Calculated properties

At the transition-state theory on optB88-vdW//r2SCAN+rVV10 level, the reaction O-H* + MoCp2H2 → O-MoH(C5H5)2* + H2 (MoCp2H2 = bis(cyclopentadienyl)dihydridomolybdenum) on amorphous SiO2 with 4.1 OH per nm² (1.45 nm² cell, gas at 10 Pa) (remark: r2SCAN+rVV10 missed its lab check on sticking probabilities; a higher saddle may lie on the way; one patch of a glass that a learned potential made; the adsorbed and transition states count from slightly different forms of the surface; the reference surface relaxed to a lower form; the slab has a lower form; the surface rearranged as it relaxed) shows an Arrhenius parameter E_a for the rate constant from the adsorbed state at 250 °C of 1.17 eV and a log10[k(250 °C)/s⁻¹] for the adsorbed precursor state reacting of 1.7. At the r2SCAN with spin–orbit coupling + Boltzmann transport with a constant mean free path level, SrPtSn in Pnma (r2SCAN structure, axes b < a < c) (remark: not checked against measurements) shows an orbital contribution to the transverse MR ratio (3-axis avg., B·λ = 100 T·nm) of 2.1 %, an orbital contribution to the transverse MR ratio (3-axis avg., B·λ = 1000 T·nm) of 50 %, an orbital Δρ_∥/ρ_0 averaged over three axes at Bℓ = 100 T·nm of 0.75 % and an orbital Δρ_∥/ρ_0 averaged over three axes at Bℓ = 1000 T·nm of 17 %. At the r2SCAN level, OsSi in Pm-3m (r2SCAN structure) shows a ρ₀λ product (constant mean free path approximation) of 16.1 ×10⁻¹⁶ Ω m². According to PBEsol ΔSCF on r2SCAN geometries, an O atom (bonded to 2 Al at 1.69 to 1.72 Å with an angle of 141°; 2.5 Å from the defect's centre; 2.6 Å into the amorphous Al2O3 from the electrode's outer plane) at a Mo vacancy (0.3 Å outside the electrode's outer plane) in a stack of Mo(110)/a-Al2O3/Mo(110) (+6.2 O/nm²) (remark: atoms' shifts narrowly missed their lab check; one small model of the interface; the stack has a lower, rebuilt form; the oxide's binding energies are probably too high) has a Fermi-level-referenced O 1s binding energy (calibrated with one measured line) of 530.29 eV. According to rev-vdW-DF2 on r2SCAN+rVV10 geometries, the reaction Si-CH3 + H2O → Si-OH + CH4 of one molecule with one Si-CH3 bond in hydrogenated amorphous SiCN with 39 atomic percent hydrogen (simulated as Si36N22C28H54) (attack on Si bonded to 2 N and 2 C, cleaving one typical 1.87 Å bond to C that carries 3 H and 1 Si, at 110°, 111° and 113° to that bond) (remark: not checked against measurements; the glass is a bond-switching model) has an energy of the pre-reaction complex relative to the gas-phase molecule and the bare glass of -0.59 eV. According to r2SCAN+rVV10//rev-vdW-DF2, the reaction CH2CH* → C2H2* + H* on Ru/Si-terminated CsCl-type RuSi(110) (remark: the same calculation in rev-vdW-DF2 missed its lab check) has an energy barrier for the surface reaction from the adsorbed initial state of 0.93 eV. According to r2SCAN ΔSCF, fluorine substituting for oxygen in quartz-type GeO2 (charge +1, atom: Ge with 3 O at 1.71 to 1.72 Å and 1 F at 1.92 Å, 1.9 Å from the defect) (remark: such values missed their lab check) has a Ge 2p core-level binding energy shift from the defect-free crystal of 1.62 eV, a Ge 2p initial-state CLS vs. defect-free bulk of 1.60 eV and a final-state term of the Ge 2p CLS (referenced to the defect-free bulk) of 0.02 eV. According to RPBE on r2SCAN+rVV10 geometries, single Au atom on freestanding monolayer 1H-MoS2 with a top-and-bottom S pair both substituted by O (remark: not checked against measurements) has an out-of-plane migration barrier through the layer from the landing site of 6.23 eV. According to r2SCAN, an O atom (bonded to 2 In and 1 Zn; 3.30 Å from the defect) at an O vacancy (charge +2; the missing O was bonded to 4 In and 1 Zn; nearest metals Zn at 2.2 Å, In at 2.5 Å, In at 2.6 Å, In at 2.7 Å and In at 2.8 Å) in amorphous oxide of In and Zn in the atomic ratio 5:1 (remark: not checked against measurements; a learned potential made the glass; without the cell's charged background, about 0.2 eV higher per unit of positive charge; with the core hole its sign may differ) has an initial-state O 1s core-level binding energy shift relative to the O average in the defect-free film of 0.14 eV and a change in the atom's initial-state O 1s binding energy on introducing the defect of 0.22 eV. According to ωB97M-V//ωB97X-D3(BJ), the gas-phase dissociation Ir(C5Me5)(CO)⁻ → Ir(CO) + C5Me5⁻ (remark: not checked against measurements) has a ΔE_diss(0 K) of 3.30 eV. According to HSE06 (partly with r2SCAN force constants) + T-matrix and Boltzmann transport, N on O's site in α-Al2O3 in R-3c (neutral, 1 unpaired electron, 1e20 defects/cm³, averaged over directions) (remark: the same calculation in r2SCAN missed its lab check; leaves out scattering by the defect's spin or reorientation) has a phonon thermal conductivity at 200 K of 69.3 W/mK, a phonon thermal conductivity at 400 K of 25.1 W/mK and a phonon thermal conductivity at 600 K of 16.0 W/mK. According to LDA, Ce-doped polar orthorhombic (Pca2_1) HfO2 with Ce on 12.5% of cation sites, the dopants filling adjacent cation planes normal to the polar phase's c axis in turn (Hf28Ce4O64 cell at zero stress, coherent polarization reversal along the Pbcm pathway, O ions moving across the cation planes) (remark: the same calculation in r2SCAN+rVV10 missed its lab check; real films switch at far lower fields) has an intrinsic coercive field from the maximum slope of the switching path, forward of 16.6 MV/cm and an ideal coercive field from the steepest point of the switching energy profile, backward of 16.6 MV/cm. According to transition-state theory on rev-vdW-DF2//r2SCAN+rVV10, the reaction C6H17N2Si* + H2 → SiMe2(NMe2)2 + H* at a full inhibitor layer of bis(dimethylamino)dimethylsilane (bound by SiMe2(NMe2)2 → SiC6H17N2* + ½ H2; 0.7 per nm²) on clean (0001) surface of cobalt (1.47 nm² periodic slab, gas held at 10 Pa) (remark: r2SCAN+rVV10 missed its lab check on layers' densities and losses) has an E_a for desorption of the gaseous product (Arrhenius, 250 °C) of 1.11 eV and a lg(k_des/s⁻¹) for gaseous product desorption, T = 250 °C of 9.8. At the rev-vdW-DF2 level, NH3 on C/Mo(321) at an C precoverage of 9.0 atoms/nm² (in-plane cell area 1.11 nm²) (remark: the surface itself rearranges; the search may have missed a lower arrangement of the layer; may include a further rebuilding of the surface) shows an adsorbate net charge from Bader charge analysis of 0.12 e, a change in work function due to adsorption of -0.88 eV and a top harmonic vibrational frequency of the adsorbed species of 3459 cm-1. According to PBEsol, Ru at the fcc Cu Σ27(115)[1-10] symmetric tilt grain boundary (1.00 nm² per solute atom) (remark: the same calculation in r2SCAN missed its lab check) has a minimum segregation energy over all sites, relative to a substitutional site in bulk Cu (negative if bound) of -0.19 eV. According to HISS, interstitial hydrogen near the interface between amorphous SiO2 and amorphous InGaZnO4 in model 2 (1.5 Å from interface 1 in a-SiO2, bonded to 1 O for q = +1 and to 1 O for q = -1) (remark: one site in one model; one charge is only metastable; the H stays a proton, with its electrons on the stack's own atoms; its depth differs with its charge; the same calculation in HSE06 missed its lab check) has a (+1/0) charge transition level above the VBM of amorphous InGaZnO4 of 4.88 eV. At the r2SCAN level, an H atom (neighbours Zn at 1.70 Å (which has 4 O); nearest O at 2.25 and 2.33 Å) with the most spin in its sphere at interstitial H (charge 0; as H on metal; nearest metals Zn at 1.7 Å, In at 2.5 Å, In at 2.7 Å, Zn at 2.9 Å and In at 3.1 Å) in amorphous In-Ga-Zn-O (In:Ga:Zn = 4:1:1) (remark: a learned potential made the glass; the structure isn't a minimum in HSE06; this form is never the stable one in HSE06) shows a ¹H a_iso of 910 MHz, a principal value of A(¹H) with the smallest magnitude of 909 MHz, a principal ¹H hyperfine coupling constant of intermediate magnitude of 910 MHz and a ¹H hyperfine coupling tensor principal component (largest in magnitude) of 911 MHz. At the r2SCAN level, an O vacancy holding two H (charge +1; as H2; the missing O was bonded to 1 In, 1 Ga and 1 Zn; nearest metals In at 2.1 Å, Zn at 2.4 Å, Zn at 2.9 Å, Ga at 3.0 Å and Ga at 3.2 Å) in InGaZnO4 quenched into the amorphous state at 3 K ps⁻¹ (remark: not checked against measurements; a learned potential made the glass; it may ionize in a larger cell; this form is never the stable one in HSE06) shows a standard deviation of the full EPR spectrum due to In, Ga and H hyperfine splittings of 666.2 mT, a square root of the second central moment of the full EPR spectrum due to In, Ga and H hyperfine interactions without the nucleus contributing most of 10.4 mT and a spin delocalization (participation ratio, fraction of the ~170-atom cell) of 0.027. According to transition-state theory on r2SCAN+rVV10, tricarbonyl(trimethylenemethane)ruthenium adsorbed on a full inhibitor layer of trimethoxy(propyl)silane (bound by Si(nPr)(OMe)3 + H* → SiC5H13O2* + CH4O; 2.0 per nm²) on a-TiO2 slab with 4.1 surface OH per nm² (1.46 nm² periodic slab, gas held at 10 Pa) (remark: not checked against measurements; one patch of a glass that a learned potential made; with estimated vibrations) has a lg θ_eq for molecular adsorption at 250 °C, with no reactions considered of -8.1. According to DD-PBE0, H at an interstitial site in amorphous In-Ga oxide (In:Ga = 1:1 at. ratio) (E_F = E_CBM, μ = ½E(H2)) (remark: a learned potential made the glass; not checked against measurements) has a site-to-site variation (standard deviation) of ΔH_f for the defect with charge +1 of 0.25 eV and a σ(E_form) over sites (q = -1, hydride only at q = -1) of 0.23 eV. At the scalar-relativistic PBE0 level, an isolated pair of neutral He and Al atoms (lowest electronic state found, relative to the separate atoms) (remark: not checked against measurements) shows an interatomic potential energy U(r) at r = 1.2 Å of 4.494 eV, an interatomic potential energy U(r) at r = 1.3 Å of 3.128 eV, an interatomic potential energy U(r) at r = 1.4 Å of 2.245 eV, an interatomic potential energy U(r) at r = 1.5 Å of 1.655 eV, an interatomic potential energy U(r) at r = 1.6 Å of 1.243 eV and an interatomic potential energy U(r) at r = 1.8 Å of 0.722 eV. According to DD-r2SCAN, F on N's site in wurtzite GaN in P63mc (net spin 0 μB at charge +2 and 1 μB at charge +1) (remark: one charge is never the lowest (negative U); one vibration describes it poorly; such barriers missed their lab check, and real ones can be far lower) has a classical thermal barrier for hole capture from the 1D configuration-coordinate model, starting charge state +1 of 0.91 eV. At the harmonic transition-state theory on RPBE//rev-vdW-DF2 level, the reaction SiFI* → SiI* + F* on Si-terminated ZrSi2(021) (axes c < a < b) shows a log₁₀ of the forward rate constant k_f (s⁻¹) at 200 °C of 6.4, a log₁₀ of the forward rate constant k_f (s⁻¹) at 300 °C of 7.5, a log₁₀ of the forward rate constant k_f (s⁻¹) at 400 °C of 8.2 and a log₁₀(k_−1/s⁻¹), reverse step, per site with θ = 1 for each reacting adsorbate, T = 300 °C of 4.3. According to ωB97M-V//r2SCAN+rVV10, the reaction N-H* + HfCp(NMe2)3 → N-Hf(C5H5)(NMe2)2* + HNMe2 (HfCp(NMe2)3 = (cyclopentadienyl)tris(dimethylamido)hafnium) at a full inhibitor layer of 1,2,4-triazole (bound by triazole + NH2* → C2H2N3* + NH3; 3.4 per nm²), less one molecule per cell, on a-Si3N4 with an areal density of 4.3 per nm² for NH2 and 4.3 per nm² for NH (A = 1.16 nm² per cell) (remark: not checked against measurements; a lower path may exist; an unconfirmed saddle; its edge-sharing tetrahedra may be unusually reactive; one patch of a glass that a learned potential made; the slab has a lower form) has an apparent barrier (transition state vs. separated reactants) of -0.03 eV, an activation barrier from the adsorbed state of 1.28 eV and an increase in TS energy caused by the inhibitor, relative to the uninhibited surface, each at its best site of 0.51 eV.